{"compound": "Eu3O3Br2", "space_group": "R-3m", "method": "PBE", "net spin moment [μ_B/atom]": 2.4}
{"compound": "CaNi3Sn2", "space_group": "P-62m", "method": "r2SCAN", "net spin moment [μ_B/atom]": 0.0}
{"compound": "Cs2HgCl4", "space_group": "Ama2", "method": "r2SCAN+rVV10", "net spin moment [μ_B/atom]": 0.0}
{"compound": "La2Ru2Rh3B4", "space_group": "Fmmm", "method": "r2SCAN", "net spin moment [μ_B/atom]": 0.0}
{"compound": "AgF4", "space_group": "Fdd2", "method": "r2SCAN+rVV10", "net spin moment [μ_B/atom]": 0.0}
{"compound": "SrIrBe", "space_group": "Imma", "method": "r2SCAN", "net spin moment [μ_B/atom]": 0.0}
{"compound": "Li2Pd", "space_group": "Fm-3m", "method": "r2SCAN", "net spin moment [μ_B/atom]": 0.0}
{"compound": "MgAg3Ga2", "space_group": "P-3m1", "method": "PBE", "net spin moment [μ_B/atom]": 0.0}
{"compound": "Li2MnN2", "space_group": "I4_1/amd", "method": "r2SCAN", "net spin moment [μ_B/atom]": 0.0}
{"compound": "monoclinic CuF2", "space_group": "P21/c", "method": "r2SCAN+rVV10", "net spin moment [μ_B/atom]": 0.0}
{"compound": "AlF3", "space_group": "P-62c", "method": "r2SCAN", "net spin moment [μ_B/atom]": 0.0}
{"compound": "AgInSn2S6", "space_group": "C2/c", "method": "r2SCAN", "net spin moment [μ_B/atom]": 0.0}
{"compound": "LiLaS2", "space_group": "R-3m", "method": "r2SCAN+rVV10", "net spin moment [μ_B/atom]": 0.0}
{"compound": "ScPdBe", "space_group": "Pnma", "method": "r2SCAN", "net spin moment [μ_B/atom]": 0.0}
{"compound": "SbICl2", "space_group": "P-1", "method": "r2SCAN+rVV10", "net spin moment [μ_B/atom]": 0.0}
{"compound": "FeIr", "space_group": "P4/nmm", "method": "r2SCAN", "net spin moment [μ_B/atom]": 0.0}
{"compound": "GaTeI", "space_group": "Pnma", "method": "r2SCAN+rVV10", "net spin moment [μ_B/atom]": 0.0}
{"compound": "PdF4", "space_group": "I4/mmm", "method": "r2SCAN", "net spin moment [μ_B/atom]": 0.2}
{"compound": "AgMg2InTe4", "space_group": "I-4", "method": "HSEsol", "net spin moment [μ_B/atom]": 0.0}
{"compound": "Li2SnS3", "space_group": "C2/m", "method": "r2SCAN+rVV10", "net spin moment [μ_B/atom]": 0.0}
{"compound": "Li3AlP2", "space_group": "P-4m2", "method": "LAK", "net spin moment [μ_B/atom]": 0.0}
{"compound": "orthorhombic perovskite PbRuO3", "space_group": "Pnma", "method": "r2SCAN", "net spin moment [μ_B/atom]": 0.4}
{"compound": "Ni3AuSb8", "space_group": "R-3", "method": "r2SCAN", "net spin moment [μ_B/atom]": 0.0}
{"compound": "NaCrO3", "space_group": "Pnma", "method": "r2SCAN+U", "net spin moment [μ_B/atom]": 0.0}